HSE gives C_Si + H near the 4H-SiC/SiO2 interface (polar faces) (in the 4H-SiC, 0.8 Å away from interface 1 with SiO2, Si face (0001)) (remark: one site in one model; the passivant doesn't stay bonded at the defect; not checked against measurements) a binding energy (positive if bound) relative to interstitial H 7.0 Å into the 4H-SiC (Fermi level at mid-gap of 4H-SiC) of 2.37 eV.